Computed values

elementary step *RhCl(PF3)2 + *Al(CH3)2 → *Al(CH3)2Cl + *Rh(PF3)2 on the Rh(100) surface; optB88-vdW//rev-vdW-DF2 (remark: the same calculation in rev-vdW-DF2 missed its lab check; a bond is so stretched that an adsorbate may be little more than its pieces); E_a relative to separately adsorbed reactants: 0.21 eV
Ru(CH3CH(CH2)CH3)F4(ad) + H(ad) → RuF4(ad) + CH3CH(CH3)CH3(ad) (RuAl(110) slab, Al/Ru termination); optB88-vdW//rev-vdW-DF2 (remark: the same calculation in rev-vdW-DF2 missed its lab check; a much lower path may exist); E_a relative to separately adsorbed reactants: 1.31 eV